Simulation summary

Within HSE06, Ca on Sr's site in Aurivillius-phase SrBi2Ta2O9 in Cmc21 is found to have a distance from the Ca atom to its nearest neighbour, O (charge 0) of 2.46 Å and a displacement of the Ca atom from the lattice site (charge 0) of 0.11 Å. The point defect Ca_Si in zircon-type O₄SiZr was studied in r2SCAN (remark: this charge state isn't settled), where its distance from the Ca atom to its nearest neighbour, O (charge +4) equals 2.22 Å, its displacement of the Ca atom from the lattice site (charge +4) equals 1.69 Å, its distance from the Ca atom to its nearest neighbour, O (charge +3) equals 2.11 Å, its displacement of the Ca atom from the lattice site (charge +3) equals 1.43 Å, its distance from the Ca atom to its nearest neighbour, O (charge +2) equals 2.05 Å and its displacement of the Ca atom from the lattice site (charge +2) equals 1.55 Å. The point defect Ca_Ta in ferroelectric LiO₃Ta was studied in DD-RSH-CAM (remark: this charge state isn't settled), where its distance from the Ca atom to its nearest neighbour, O (charge +3) equals 2.15 Å, its displacement of the Ca atom from the lattice site (charge +3) equals 0.20 Å, its distance from the Ca atom to its nearest neighbour, O (charge +1) equals 2.18 Å, its displacement of the Ca atom from the lattice site (charge +1) equals 0.09 Å, its distance from the Ca atom to its nearest neighbour, O (charge -2) equals 2.18 Å and its displacement of the Ca atom from the lattice site (charge -2) equals 0.05 Å.